According to RPBE, tetragonal SiO2 [P41212] (α-cristobalite type, shear plane (010), shear direction [100], other stresses relaxed to zero) (remark: the same calculation in r2SCAN missed its lab check; in r2SCAN an instability sets in before the peak; the crystal gives way abruptly) has an ideal shear strength (first maximum of the true stress) of 16.1 GPa. At the RPBE level, hexagonal IrAl3 [P63/mmc] (Na3As structure, sheared on the (01-10) plane in the [2-1-10] direction, all other stresses zero) (remark: the same calculation in r2SCAN missed its lab check; the crystal gives way abruptly) shows an ideal shear strength (first maximum of the true stress) of 7.35 GPa.